Calculated properties

Calculations on lead selenide (Cmcm) with r2SCAN+rVV10 yield a percent change of axes for 1 percent of volume (a) of 0.28, a percent change of axes for 1 percent of volume (b) of 0.55 and a percent change of axes for 1 percent of volume (c) of 0.16.
With r2SCAN+rVV10, we obtain for SrYAgSe₃ (Cmcm) a percent change of axes for 1 percent of volume (a) of 0.26, a percent change of axes for 1 percent of volume (b) of 0.39 and a percent change of axes for 1 percent of volume (c) of 0.36.
With r²SCAN, we obtain for stillwellite-type lanthanum borogermanate (P3₁) a percent change of axes for 1 percent of volume (a) of 0.38 and a percent change of axes for 1 percent of volume (c) of 0.24.
With r²SCAN, we obtain for InGaO3 (R-3) a percent change of axes for 1 percent of volume (a) of 0.29 and a percent change of axes for 1 percent of volume (c) of 0.43.
Calculations on melilite-type Sr₂ZnGe₂OS₆ with r²SCAN yield a percent change of axes for 1 percent of volume (a) of 0.31 and a percent change of axes for 1 percent of volume (c) of 0.38.
With r²SCAN, we obtain for Mn₂Ir (Cmcm) a percent change of axes for 1 percent of volume (a) of 0.33, a percent change of axes for 1 percent of volume (b) of 0.31 and a percent change of axes for 1 percent of volume (c) of 0.36.
Calculations on Sr₃NiIrO₆ (R-3c) with r2SCAN+U yield a percent change of axes for 1 percent of volume (a) of 0.35 and a percent change of axes for 1 percent of volume (c) of 0.30.
With r²SCAN, we obtain for MgHgS2 (P3m1) a percent change of axes for 1 percent of volume (a) of 0.34 and a percent change of axes for 1 percent of volume (c) of 0.31.